First-principles data

According to RPBE//rev-vdW-DF2, MoNCl* → MoN* + Cl* on the Mo/N-terminated β-Mo2N(001) surface (remark: the saddle has no imaginary mode on a rigid slab) has an activation energy from the adsorbed reactant of 1.03 eV. At the r2SCAN+rVV10//rev-vdW-DF2 level, the reaction CHCHCHC* → CCHCHC* + H* on Ir(211) (remark: the same calculation in rev-vdW-DF2 missed its lab check; the barrier may be far too high, as the path may not begin at the reactant's lowest pose) shows an activation energy from the adsorbed reactant of 0.64 eV. At the RPBE//rev-vdW-DF2 level, the ring opening of adsorbed cyclo[SiSiSi] to adsorbed SiSiSi on Ru(10-15) (remark: an adsorbate's atoms are at most weakly bonded to each other) shows an activation energy from the adsorbed reactant of 0.99 eV. According to rev-vdW-DF2, the elementary step AlH(N(CH3)3)* → Al(N(CH3)3)* + H* over Rh(111) (remark: this method missed its lab check) has an activation energy from the adsorbed reactant of 0.04 eV. At the optB88-vdW//rev-vdW-DF2 level, surface decomposition of MoOCl* to MoO* + Cl* on the Si termination of tetragonal-phase MoSi2(112) (remark: the same calculation in rev-vdW-DF2 missed its lab check) shows an activation energy from the adsorbed reactant of 0.75 eV. At the RPBE//rev-vdW-DF2 level, the elementary step SiClI2* → SiI2* + Cl* on the Si-terminated (011) surface of PtSi (axes b < a < c) (remark: a bond is so stretched that an adsorbate may be little more than its pieces; an earlier saddle may be higher; further bonds break past the saddle) shows an activation energy from the adsorbed reactant of 0.09 eV. At the rev-vdW-DF2 level, SiBrCl(ads) → SiCl(ads) + Br(ads) on Si-terminated C54-phase TiSi2(111) (remark: this method missed its lab check; the saddle has no imaginary mode on a rigid slab; the saddle is mainly another motion than the bond's breaking) shows an activation energy from the adsorbed reactant of 0.43 eV. At the optB88-vdW//rev-vdW-DF2 level, the reaction Mo((CH3)3CN)2(N(CH3)2)2* → Mo((CH3)3CN)(N(CH3)2)2* + (CH3)3CN* on Mo(110) precovered with 9.1 NH per nm² (1.75 nm² cell) (remark: the same calculation in rev-vdW-DF2 missed its lab check on clean surfaces' barriers; it may split as it lands; the layer rearranges into a higher form than its reference, and a lower one may exist) shows an activation energy from the adsorbed reactant of 1.60 eV. At the RPBE//rev-vdW-DF2 level, the reaction Ti(CH3)(Cp)* → Ti(CH3)* + (Cp)* on N/Ti-terminated TiN(100) (remark: only an estimate, as no saddle converged) shows an activation energy from the adsorbed reactant of 2.66 eV. At the optB88-vdW//rev-vdW-DF2 level, the reaction Al(C2H5)2(EtCp)* → Al(C2H5)2* + (EtCp)* on Al/Ni-terminated NiAl(110) (remark: the same calculation in rev-vdW-DF2 missed its lab check; a bond is so stretched that an adsorbate may be little more than its pieces; only an estimate, as no saddle converged) shows an activation energy from the adsorbed reactant of 0.34 eV. According to rev-vdW-DF2, the reaction SiIOC(CH3)(CHC(CH3)(O))* → SiOC(CH3)(CHC(CH3)(O))* + I* on Ni/Si-terminated NiSi(111) (remark: this method missed its lab check) has an activation energy from the adsorbed reactant of 0.41 eV. According to r2SCAN+rVV10//rev-vdW-DF2, the reaction CH3CH(CH3)NC* → CH3CH(CH2)NC* + H* on Ni(111) (remark: the same calculation in rev-vdW-DF2 missed its lab check) has an activation energy from the adsorbed reactant of 0.96 eV.